Simulation summary

La2Ti3O8I2 (Pbcn)
functional: r2SCAN+rVV10
magnetization M: 0.00 μB/atom

Co4Ge7Ti4 (I4/mmm)
functional: r2SCAN meta-GGA
magnetization M: 0.00 μB/atom

BiSc6Te4 (Cmcm)
functional: r2SCAN meta-GGA
remark: the magnetic order is undecided
magnetization M: 0.22 μB/atom

Tl2BaTe2 (R-3m)
functional: r2SCAN+rVV10
magnetization M: 0.00 μB/atom

CuLa2S4 (P2_1/c)
functional: r2SCAN+rVV10
magnetization M: 0.00 μB/atom

C2SeTh2 (C2/c)
functional: r2SCAN meta-GGA
magnetization M: 0.00 μB/atom

La4LiNiO8 (Cmmm)
functional: r2SCAN+U
magnetization M: 0.00 μB/atom

MnP-type RhSb
functional: r2SCAN meta-GGA
magnetization M: 0.00 μB/atom

beta-CdP2 (P43212)
functional: r2SCAN meta-GGA
magnetization M: 0.00 μB/atom

Ga4LaPt6 (P-6m2)
functional: r2SCAN meta-GGA
magnetization M: 0.00 μB/atom

CCaLa (R3m)
functional: r2SCAN meta-GGA
magnetization M: 0.00 μB/atom

InGa7As8 (F-43m)
functional: r2SCAN meta-GGA
magnetization M: 0.00 μB/atom

Mg2Rh5BeB2 (P4/mbm)
functional: r2SCAN meta-GGA
magnetization M: 0.00 μB/atom

CaCdF8NaY (I-4m2)
functional: r2SCAN meta-GGA
magnetization M: 0.00 μB/atom

BaPtO3 (P63mc)
functional: r2SCAN meta-GGA
magnetization M: 0.00 μB/atom

InS2Tl (R-3m)
functional: r2SCAN meta-GGA
magnetization M: 0.00 μB/atom

BaNb7O9 (P4/mmm)
functional: r2SCAN meta-GGA
magnetization M: 0.00 μB/atom

CoCuGe2Mn (P3m1)
functional: r2SCAN meta-GGA
magnetization M: 0.00 μB/atom

Co4FeGa (C2/m)
functional: r2SCAN meta-GGA
magnetization M: 1.64 μB/atom

Al4BaS7 (Pmn2_1)
functional: r2SCAN+rVV10
magnetization M: 0.00 μB/atom

CMo2 (Pbcn)
functional: r2SCAN meta-GGA
magnetization M: 0.00 μB/atom

Mn6Co6Ga3Ge (R-3m)
functional: r2SCAN meta-GGA
remark: the magnetic order is undecided
magnetization M: 0.75 μB/atom

SnVO4 (Cmmm)
functional: r2SCAN+U
magnetization M: 0.17 μB/atom

NTi3Zn2 (P4_132)
functional: DFT (PBEsol)
magnetization M: 0.00 μB/atom